Computed values

* dried amorphous SiO2 substrate with exposed, strained silicon sites and 1.4 × 10¹⁴ free OH groups per cm², reacted Si2Cl6 (split into Cl5Si2 (on O) and Cl (on Si)), adsorbed at an areal density of 0.69/nm²: r2SCAN on r2SCAN+rVV10 geometries (remark: one small patch, and a learned potential made the glass; the surface is metastable, as it has a lower form; other products may be lower) ΔE_vac (adsorbate-covered minus adsorbate-free surface) 0.07 eV